Calculated properties

thermal ALD of HfSi on Si-terminated HfSi(210) (axes b < c < a) from HfCpCl3, then SiH4, then H2, doses: 10 Pa for 2 s then 100 Pa for 10 s then 100 Pa for 10 s, with 5 s purges / a mean-field microkinetic model on rev-vdW-DF2 (worse than guessing on published processes) (remark: this model missed its lab check; the model has no sink for the precursor's carbon, so any that stays limits growth; no growth of HfSi, with solid SiC favoured; that may be false, as this functional puts deposition too far uphill) / net Hf gain per ALD cycle at a substrate temperature of 400 °C: 0.033 atoms/nm² / net Si gain per ALD cycle at a substrate temperature of 400 °C: 0.066 atoms/nm²